With DFT-PBE, we obtain for the (0001) face of alpha-quartz BeF2 (P3121, #152) (film thickness 8.7 Å) (remark: doubtful: it includes the strain energy of another functional's geometry) a surface energy σ of 1.14 J/m².

Calculations on the (11-20) face of GeBiTe2 (R-3m, #166) (film thickness 8.3 Å) with vdW-DF-cx (remark: doubtful) yield a density of states N(E) averaged over approximately E_F ± 0.2 eV of 0.470 states/eV per atom.

With AM05, we obtain for ordered Hf0.75Zr0.25O2 (P1, #1) a conduction-band effective mass of 1.89 m0.

With DFT (LDA), we obtain for the (010) face of Pb2Si (Imm2, #44) (film thickness 6.9 Å) (remark: doubtful: the cells may differ in a second way, such as a distortion that only some of them made, so their differences needn't come from the stated change) a density of states N(E) averaged over approximately E_F ± 0.2 eV of 0.389 states/eV per atom.